Computed values

We ran ωB97M-V/SMD//B3LYP-D4 on the aqueous cleavage of the Si-Si bond of Si(OH)-Si at a corner of a ten-atom cage cut from silicon and capped with H, as on a (111) face (a cluster model of silicon) by HF with H3O⁺ (3 further explicit waters, etchant at 1 mol/L, its parts already together, associative path) (remark: this method missed its lab check; a lower path may exist) and found that its gas-phase electronic contribution to ΔG‡ at 25 °C is 141.3 kJ/mol, its contribution of implicit solvation to the free energy of activation at 25 °C is -82.9 kJ/mol, its contribution of the zero-point energy change to the free energy of activation at 25 °C is -1.9 kJ/mol, its thermal correction to ΔH‡ at 25 °C (ZPE not included) is 1.4 kJ/mol and its entropy correction (-TΔS) to the Gibbs activation energy at 25 °C is 52.0 kJ/mol.
We ran ωB97M-V/SMD//B3LYP-D4 on acidic hydrolytic cleavage of the Al-O bond joining Al(OH)2(H2O) and OSi(OH)3 by H3O⁺ in aqueous solution, as a cluster model of aluminum silicate (3 further explicit waters, etchant at 1 mol/L, hydrolysis) (remark: this method missed its lab check; the metal has fewer neighbors than in many solids, so may react far more easily than its film; the metal may hold too few waters; ωB97M-V's barriers on metals are below measured ones; forms with a further bridge, which can be much lower, were left out) and found that its gas-phase electronic contribution to ΔG‡ at 25 °C is 94.8 kJ/mol, its contribution of implicit solvation to the free energy of activation at 25 °C is -33.9 kJ/mol, its contribution of the zero-point energy change to the free energy of activation at 25 °C is -9.1 kJ/mol, its thermal correction to ΔH‡ at 25 °C (ZPE not included) is -1.1 kJ/mol and its entropy correction (-TΔS) to the Gibbs activation energy at 25 °C is -2.8 kJ/mol.
We ran ωB97M-V/SMD//B3LYP-D4 on aqueous-phase Si–H bond breaking induced by the HF2⁻ ion in the Si native-oxide model cluster Si(OSiH3)(SiH3)2–H (3 further explicit waters, etchant at 1 mol/L, associative path) (remark: this method missed its lab check) and found that its gas-phase electronic contribution to ΔG‡ at 25 °C is -44.8 kJ/mol, its contribution of implicit solvation to the free energy of activation at 25 °C is 48.2 kJ/mol, its contribution of the zero-point energy change to the free energy of activation at 25 °C is 3.6 kJ/mol, its thermal correction to ΔH‡ at 25 °C (ZPE not included) is 0.2 kJ/mol and its entropy correction (-TΔS) to the Gibbs activation energy at 25 °C is 56.4 kJ/mol.
When the aqueous cleavage of the Si-O bond of Si(OH)2F-OH by HO2⁻ (keeping its O-O bond) (3 further explicit waters, etchant at 1 mol/L, associative path) is calculated with ωB97M-V/SMD//B3LYP-D4 (remark: this method missed its lab check), the gas-phase electronic contribution to ΔG‡ at 25 °C is 25.6 kJ/mol, the contribution of implicit solvation to the free energy of activation at 25 °C is 40.1 kJ/mol, the contribution of the zero-point energy change to the free energy of activation at 25 °C is -7.4 kJ/mol, the thermal correction to ΔH‡ at 25 °C (ZPE not included) is -0.4 kJ/mol and the entropy correction (-TΔS) to the Gibbs activation energy at 25 °C is 0.1 kJ/mol.
We ran ωB97M-V/SMD//B3LYP-D4 on the aqueous oxidation of the Si-H bond of Si(SiH3)2F-H (a cluster model of silicon) by H2O2 with HCl (3 further explicit waters, etchant at 1 mol/L, its parts already together, multistep oxidation) (remark: this method missed its lab check) and found that its gas-phase electronic contribution to ΔG‡ at 25 °C is 112.1 kJ/mol, its contribution of implicit solvation to the free energy of activation at 25 °C is -49.0 kJ/mol, its contribution of the zero-point energy change to the free energy of activation at 25 °C is 0.2 kJ/mol, its thermal correction to ΔH‡ at 25 °C (ZPE not included) is 0.8 kJ/mol and its entropy correction (-TΔS) to the Gibbs activation energy at 25 °C is 50.7 kJ/mol.
We ran ωB97M-V/SMD//B3LYP-D4 on the aqueous cleavage of the Si-N bond of SiF3-NHSiH3 (a cluster model of silicon nitride) by H3PO4 (6 further explicit waters, etchant at 1 mol/L, associative path) (remark: this method missed its lab check; ωB97M-V's Si-N barriers are far below those from measured etch rates) and found that its gas-phase electronic contribution to ΔG‡ at 25 °C is -7.5 kJ/mol, its contribution of implicit solvation to the free energy of activation at 25 °C is 62.4 kJ/mol, its contribution of the zero-point energy change to the free energy of activation at 25 °C is -9.2 kJ/mol, its thermal correction to ΔH‡ at 25 °C (ZPE not included) is -0.3 kJ/mol and its entropy correction (-TΔS) to the Gibbs activation energy at 25 °C is -1.5 kJ/mol.
When Si-Si bond cleavage in Si(SiH3)F2-SiH3 (a cluster model of silicon) by OH⁻ in aqueous solution (6 further explicit waters, etchant at 1 mol/L, associative path) is calculated with ωB97M-V/SMD//B3LYP-D4 (remark: this method missed its lab check; the vibrations don't confirm a saddle), the gas-phase electronic contribution to ΔG‡ at 25 °C is 36.5 kJ/mol, the contribution of implicit solvation to the free energy of activation at 25 °C is 9.7 kJ/mol, the contribution of the zero-point energy change to the free energy of activation at 25 °C is -5.8 kJ/mol, the thermal correction to ΔH‡ at 25 °C (ZPE not included) is -1.4 kJ/mol and the entropy correction (-TΔS) to the Gibbs activation energy at 25 °C is 2.0 kJ/mol.
We ran ωB97M-V/SMD//B3LYP-D4 on the reaction of F⁻ and NH4⁺ with GeH(GeH3)2-GeH3 in water breaking the Ge-Ge bond (cluster model of Ge) (3 further explicit waters, etchant at 1 mol/L, its parts already together, direct path with no adduct) (remark: this method missed its lab check; ωB97M-V's barriers for Ge and SiGe are far above those from measured etch rates) and found that its gas-phase electronic contribution to ΔG‡ at 25 °C is 123.3 kJ/mol, its contribution of implicit solvation to the free energy of activation at 25 °C is -5.9 kJ/mol, its contribution of the zero-point energy change to the free energy of activation at 25 °C is -10.7 kJ/mol, its thermal correction to ΔH‡ at 25 °C (ZPE not included) is 1.7 kJ/mol and its entropy correction (-TΔS) to the Gibbs activation energy at 25 °C is 49.9 kJ/mol.